DFT results

Crystal & Space group & Functional & Result \\
\hline
Sc$_2$TiAlN & P4/mmm & GGA-PBEsol & lowest zone-center optical phonon frequency (negative if imaginary) 206.7 cm-1; phonon contribution to the basal-plane electrical resistivity at 300 K 30.46 μΩ cm; e-ph resistivity at 300 K (I ∥ c) 33.89 μΩ cm; λ$_e$-ph 0.354; electron mean free path (EMFP) at 300 K 4.498 nm \\
Sr$_2$Y$_2$AgAuSe$_6$ & Amm2 & r2SCAN-L & theoretical bandgap energy 1.64 eV \\